DFT results

1. alpha-quartz silica, aluminum atom occupying a silicon lattice site neighboring an interstitial fluorine atom, spin magnetic moments of 0 and 1 μB in charge states 0 and -1, respectively: HISS (remark: the same atoms are lower as another defect; a lower electronic state was found; one vibration describes it poorly; such values missed their lab check) SHR in charge state 0, from the geometry of charge state -1 62, effective phonon energy at charge 0, 0/-1 configuration coordinate 57 meV, SHR in charge state -1, from the geometry of charge state 0 110, effective phonon energy at charge -1, 0/-1 configuration coordinate 48 meV
2. monoclinic HfO2 (P21/c), Ba on Hf's site next to a vacancy of O, on the O site with 3 Hf neighbours at a mean 2.08 Å, net spin 0 μB at charge +2 and 1 μB at charge +1: DD-r2SCAN (remark: one charge is never the lowest (negative U); one vibration describes it poorly; from an extrapolated curve; such values missed their lab check) SHR in charge state +2, from the geometry of charge state +1 51